First-principles data

amorphous La59Si36Al5 oxynitride with 21% N
functional: r2SCAN+rVV10
remark: a learned potential made the glass
electronic dielectric constant: 3.95
static dielectric constant: 20.0

amorphous In55Ge21Sn14W10 oxide
functional: r2SCAN+rVV10
remark: a learned potential made the glass
electronic dielectric constant: 4.02
static dielectric constant: 14.1

a-Ga–Ge–Se (25 at.% Ga, 14 at.% Ge and 61 at.% Se)
functional: r2SCAN+rVV10
remark: a learned potential made the glass
electronic dielectric constant: 7.05
static dielectric constant: 12.0

a-Zr0.47Al0.31Hf0.11Y0.11Ox
functional: r2SCAN+rVV10
remark: a learned potential made the glass
electronic dielectric constant: 4.12
static dielectric constant: 19.6

amorphous Si50La39Zr11 oxynitride with 20% N
functional: r2SCAN+rVV10
remark: a learned potential made the glass
electronic dielectric constant: 3.74
static dielectric constant: 16.8

a-AlWOx (Al:W = 85:15)
functional: r2SCAN+rVV10
remark: a learned potential made the glass
electronic dielectric constant: 3.06
static dielectric constant: 9.04

a-Hf-Al-Zr-O-N (cation ratio Hf:Al:Zr = 77:15:8, N/(N+O) = 0.42)
functional: r2SCAN+rVV10
remark: a learned potential made the glass
electronic dielectric constant: 5.57
static dielectric constant: 25.0

a-As–Sb–Se (18 at.% As, 24 at.% Sb and 58 at.% Se)
functional: r2SCAN+rVV10
remark: a learned potential made the glass
electronic dielectric constant: 9.69
static dielectric constant: 23.9

a-Si-Al-O-N (cation ratio Si:Al = 87:13, N/(N+O) = 0.43)
functional: r2SCAN+rVV10
remark: a learned potential made the glass
electronic dielectric constant: 3.00
static dielectric constant: 6.28

a-Ti0.53Ta0.36Al0.11Ox
functional: r2SCAN+rVV10
remark: a learned potential made the glass
electronic dielectric constant: 4.57
static dielectric constant: 20.4

a-Zr0.5La0.38Si0.12Ox
functional: r2SCAN+rVV10
remark: a learned potential made the glass
electronic dielectric constant: 4.20
static dielectric constant: 21.9

a-Si-Ca-O-N (cation ratio Si:Ca = 80:20, N/(N+O) = 0.52)
functional: r2SCAN+rVV10
remark: a learned potential made the glass
electronic dielectric constant: 3.32
static dielectric constant: 8.79

amorphous Si36B35Y29 oxide
functional: r2SCAN+rVV10
remark: a learned potential made the glass
electronic dielectric constant: 2.72
static dielectric constant: 8.68

a-In0.32Sn0.28Zn0.2Zr0.2Ox
functional: r2SCAN+rVV10
remark: a learned potential made the glass
electronic dielectric constant: 4.37
static dielectric constant: 17.2

amorphous hafnium silicon oxide (Si/(Hf+Si) = 0.09)
functional: r2SCAN+rVV10
remark: a learned potential made the glass
electronic dielectric constant: 4.19
static dielectric constant: 19.0

amorphous zirconium germanium tellurium oxide (Zr/(Zr+Ge+Te) = 0.32, Ge/(Zr+Ge+Te) = 0.05)
functional: r2SCAN+rVV10
remark: a learned potential made the glass
electronic dielectric constant: 4.29
static dielectric constant: 20.8

a-Si0.74Ba0.26Ox
functional: r2SCAN+rVV10
remark: a learned potential made the glass
electronic dielectric constant: 2.50
static dielectric constant: 7.16

amorphous Zn57Si30Ge13 oxide
functional: r2SCAN+rVV10
remark: a learned potential made the glass
electronic dielectric constant: 3.09
static dielectric constant: 8.83

a-SiNaOx (Si:Na = 84:16)
functional: r2SCAN+rVV10
remark: a learned potential made the glass
electronic dielectric constant: 2.16
static dielectric constant: 4.62

amorphous Ge25Sb17As14Se44
functional: r2SCAN+rVV10
remark: a learned potential made the glass
electronic dielectric constant: 12.2
static dielectric constant: 23.0

a-Si0.75Zr0.17B0.08Ox
functional: r2SCAN+rVV10
remark: a learned potential made the glass; the cells have voids
electronic dielectric constant: 2.42
static dielectric constant: 5.01

a-Ge0.3Nb0.26Ta0.24Hf0.2Ox
functional: r2SCAN+rVV10
remark: a learned potential made the glass
electronic dielectric constant: 3.94
static dielectric constant: 15.9

a-Si0.4Al0.31Hf0.29Ox
functional: r2SCAN+rVV10
remark: a learned potential made the glass
electronic dielectric constant: 2.94
static dielectric constant: 8.65

amorphous scandium yttrium oxide (Y/(Sc+Y) = 0.5)
functional: r2SCAN+rVV10
remark: a learned potential made the glass
electronic dielectric constant: 4.08
static dielectric constant: 19.7

amorphous Si91Mg9 oxynitride with 60% N
functional: r2SCAN+rVV10
remark: a learned potential made the glass
electronic dielectric constant: 3.35
static dielectric constant: 7.38

amorphous Ge29Sn12Si9Te50
functional: r2SCAN+rVV10
remark: a learned potential made the glass
electronic dielectric constant: 16.8
static dielectric constant: 33.5

a-Ge–Se–S (10 at.% Ge, 76 at.% Se and 14 at.% S)
functional: r2SCAN+rVV10
remark: a learned potential made the glass
electronic dielectric constant: 6.66
static dielectric constant: 8.14

a-Ta0.59Y0.22La0.19Ox
functional: r2SCAN+rVV10
remark: a learned potential made the glass
electronic dielectric constant: 4.16
static dielectric constant: 20.1

a-Ge–As–Te–S (24 at.% Ge, 30 at.% As, 26 at.% Te and 20 at.% S)
functional: r2SCAN+rVV10
remark: a learned potential made the glass
electronic dielectric constant: 11.8
static dielectric constant: 18.2

amorphous Ge37In20Se43
functional: r2SCAN+rVV10
remark: a learned potential made the glass
electronic dielectric constant: 16.4
static dielectric constant: 29.7

a-Sn0.48Ge0.2In0.16Zn0.16Ox
functional: r2SCAN+rVV10
remark: a learned potential made the glass
electronic dielectric constant: 4.11
static dielectric constant: 13.4

a-HfAlTiOx (Hf:Al:Ti = 76:16:8)
functional: r2SCAN+rVV10
remark: a learned potential made the glass
electronic dielectric constant: 4.23
static dielectric constant: 19.2